DFT results

MnPt$_{9}$Ga$_{2}$ (space group P4/mmm, No. 123)
functional: r2SCAN
logarithmic derivative of the magnetic moment with respect to volume: 0.60
modulus of hydrostatic compression: 234 GPa

Rh6IrCu (space group C2/m)
functional: r2SCAN
atomic volume: 13.6 Å³/atom